| compound | symmetry | theory | mean Bader basin volume (Ti) [Å³] | mean Bader basin volume (Ni) [Å³] | mean Bader basin volume (Rh) [Å³] | mean Bader basin volume (Ir) [Å³] | mean Bader basin volume (Ga) [Å³] |
|---|---|---|---|---|---|---|---|
| Ti2Ni2RhIrGa2 | P-4m2 | r2SCAN | 9.1 | 12.9 | 18.5 | 20.9 | 12.2 |